Simulation summary

Calculations on Y2SiCrO8 (#82) (pressure: 6 GPa) with revPBE0 yield a calculated Eg (direct) of 2.903 eV and a median energy of optical transitions of 8.656 eV.
With DFT-LDA, we obtain for Hg3Zn2S5 (I-4m2) (on the lattice of Cd3Zn2S5) a calculated Eg (direct) of 0.416 eV.
Calculations on InB3N4 (#38) (biaxially strained by +1.5% in the (010) plane, cell otherwise fixed) with hybrid DFT (HSE06) yield a calculated Eg (direct) of 2.070 eV, a harmonic average of the effective mass of holes over crystal directions of 0.747 m_e, an E_strain of 8.379 meV per atom and a mean in-plane stress (negative in compression) of 9.178 GPa.
Calculations on FeC4O4 (#72) (+1% [100] uniaxial strain) with rev-vdW-DF2 yield a calculated Eg (direct) of 2.042 eV.
Calculations on Y2S2Se (#166) (fixed Bi2S2Se cell) with rMS-RPBEl yield a calculated Eg (direct) of 3.132 eV.
Calculations on MgNa2SnS4 (#82) with DSH yield a calculated Eg (direct) of 4.482 eV.
With HSE12, we obtain for C6H9N3S2 (P21) (-1.2% biaxial strain in the (001) plane) a calculated Eg (direct) of 3.160 eV and a harmonic average of the effective mass of holes over crystal directions of 2.543 m_e.
Calculations on ilmenite-type CaSnO3 (-1.5% isotropic strain within the (0001) plane) with TPSSh yield a calculated Eg (direct) of 4.729 eV.
Calculations on Sr2GeO4 (#14) with DFT (r2SCAN) yield a calculated Eg (direct) of 4.426 eV.
With hybrid DFT (HSE06), we obtain for BaTl2Se2O8 (#166) (+3.6% shear deformation between [0001] and [11-20]) a calculated Eg (direct) of 5.608 eV, an E_strain of 0.621 meV per atom and a shear stress σs of 0.309 GPa.
With MN15, we obtain for PbMgS2 (#122) a calculated Eg (direct) of 3.625 eV.
With GW (G₀W₀@r2SCAN), we obtain for ordered In0.5Ga0.5S0.5Se0.5 (#160) (+1.6% isotropic strain within the (0001) plane) a calculated Eg (direct) of 1.424 eV.
With HSE06+D3(BJ), we obtain for Hf2STe3 (C2/m) (+3% biaxial strain in the (100) plane) a calculated Eg (direct) of 0.667 eV.
Calculations on Ta4Ir5Sb5 (#82) with revM11 yield a calculated Eg (direct) of 6.494 eV.
As measured, Mg2GeO4 (spinel, Fd-3m) has an optical gap of 5.1 eV (film, spectroscopic ellipsometry). Calculations on Mg2GeO4 (#227) (pressure: 7.5 GPa) with DFT (r2SCAN) yield a calculated Eg (direct) of 4.342 eV.
Calculations on RbTaCl6 (#12) with rSCAN yield a calculated Eg (direct) of 3.039 eV.